Calculations on a surface O atom (bonded to Ga, Zn and In, and to Hf of the adsorbate; 1.9 Å below the adsorbate-free surface's top heavy atom) beside the adsorbed product of the step O-HfCl3* + H2O → O-HfCl2(OH)* + HCl (earlier: HfCl4 binds at O-H and loses Cl as HCl) on amorphous InGaZnO4 surface at a coverage of 6.9 OH per nm² (surface coverage 0.86 nm⁻²) with r2SCAN+rVV10 (remark: one small patch, and a learned potential made the glass; the surface is metastable, as it has a lower form; the product may have lower forms) yield a d_O-Ga of 1.94 Å, a d_O-Zn of 1.95 Å, a d_O-In of 2.30 Å and a length of the O-Hf bond to the adsorbed species of 2.26 Å.